Computed values

| compound | functional | calculated E_gap [eV] | measured |
|---|---|---|---|
| wurtzite BAs | HSE06 | 1.76 | BAs (zincblende, F-43m): band gap = 1.82 eV |